Simulation summary

HSE06 on r²SCAN geometries run on InGaZnO4 with an amorphous structure, O atom (bonded to 1 In, 1 Ga and 2 Zn; 2.88 Å from the defect) at an O vacancy holding two H (charge 0; as two H on metals; the missing O was bonded to 1 Ga and 2 Zn; nearest metals Zn at 1.5 Å, Zn at 2.7 Å, Zn at 2.8 Å, Zn at 3.5 Å and Ga at 3.5 Å) (remark: such values missed their lab check; a learned potential made the glass; the structure isn't a minimum in HSE06; includes a lasting rearrangement of the glass; the sign means little, as η is near 1) finished: nuclear quadrupole coupling constant C_Q of ¹⁷O = 4.01 MHz